triclinic Li2PaSnCl8 (space group P-1)
functional: r2SCAN+rVV10 shifted to the HSE06 gap
onset of direct absorption at 1 per μm: 4.74 eV
calculated onset above band gap: 1.44 eV
onset of direct absorption at 10 per μm: 5.96 eV
direct absorption at 589 nm: 0.00 per μm
efficiency of an ideal solar cell 0.5 μm thick by direct absorption: 0.2 %